Simulation summary

When an O atom (neighbours Ga at 1.84 Å (which has 4 O), Zn at 2.00 Å (4 O), In at 2.09 Å (4 O); 2.84 Å from the defect) at an O vacancy (charge +1; the missing O was bonded to 2 In and 1 Ga; nearest metals In at 1.7 Å, Ga at 1.9 Å, In at 2.3 Å, Ga at 3.7 Å and Ga at 3.7 Å) in amorphous InGaZnO4 is calculated with LAK on r2SCAN geometries (remark: not checked against measurements; a learned potential made the glass; this form is never the stable one in HSE06), the ¹⁷O a<sub>iso</sub> is -20.0 MHz, the smallest-magnitude principal value of the ¹⁷O hyperfine tensor is -11.4 MHz, the intermediate-magnitude ¹⁷O A-tensor principal component is -11.7 MHz and the largest-magnitude principal component of the oxygen-17 hyperfine interaction is -36.9 MHz.